First-principles data

Co₂Ni₂SnSi₇ (No. 42) was studied in r²SCAN, where its density of states within about 0.4 eV of the Fermi level equals 0.192 states/eV per atom. Within GGA-PBEsol, Mn₃Cu₃ZnAl₅ (No. 99) (-1.6% uniaxial strain parallel to [100]) is found to have a density of states within about 0.4 eV of the Fermi level of 0.433 states/eV per atom, a spin polarisation near the Fermi level of -17.74 %, a largest spin moment on one atom of 2.332 μB, an energy relative to the unstrained cell of 1.527 meV/atom and a uniaxial stress, positive in tension of -2.340 GPa. Within GFN1-xTB (tight binding), NbWMo₂S₈ (No. 8) (-1.2% uniaxial strain parallel to [010]) (remark: doubtful: the average over energy may be far from the value at the Fermi level itself, and can even change the other way) is found to have a density of states within about 0.4 eV of the Fermi level of 0.361 states/eV per atom. ordered Sn₁.₅Ge₀.₅C (No. 6) was studied in r2SCAN+rVV10, where its density of states within about 0.4 eV of the Fermi level equals 0.088 states/eV per atom. iron germanium sulfide (Fe₂GeS₄) (No. 227) was studied in GGA-PBE, where its density of states within about 0.4 eV of the Fermi level equals 0.491 states/eV per atom. CoNi₃Si₈ (No. 65) was studied in GGA-PBE, where its density of states within about 0.4 eV of the Fermi level equals 0.192 states/eV per atom. Hf₂TaNbC₄ (No. 10) was studied in revPBE, where its density of states within about 0.4 eV of the Fermi level equals 0.286 states/eV per atom. Within GGA-PBE, TaNbMo₂Ir₄Si₄ (No. 6) is found to have a density of states within about 0.4 eV of the Fermi level of 0.510 states/eV per atom, a spin polarisation near the Fermi level of 2.89 % and a largest spin moment on one atom of 0.421 μB.